According to HSE06 on r2SCAN geometries, an In atom (bonded to 6 O; to 5 O without the defect; 2.77 Å from the defect) at interstitial H (charge +1; as a hydroxyl; nearest metals Ga at 2.5 Å, In at 2.7 Å, In at 2.8 Å, Ga at 3.1 Å and In at 3.1 Å) in InGaZnO4 with an amorphous structure (remark: such values missed their lab check, which had only other elements; a learned potential made the glass; the sign means little, as η is near 1) has a quadrupole coupling C_Q of ¹¹⁵In of 338 MHz.